Q: What does r²SCAN give for Sc2ZrGaC (P4/mmm)?
A: The G is 96.3 GPa, the E is 228 GPa, the Poisson coefficient is 0.18, the density is 4.89 g cm⁻³, the hydrostatic bulk modulus is 119 GPa and the universal anisotropy index A^U is 0.15.

Task: estimate the r²SCAN+U+rVV10 result for Li2Co(CO3)2·4H2O (C2/c).
Answer: Co 3d orbital occupancy per atom 7.2, barycentre of the filled part of the Co 3d band referenced to the valence band edge Ev -2.16 eV, H 1s orbital occupancy per atom 0.4, barycentre of the filled part of the H 1s band referenced to the valence band edge Ev -7.42 eV, C 2p orbital occupancy per atom 1.4 and barycentre of the filled part of the C 2p band referenced to the valence band edge Ev -6.33 eV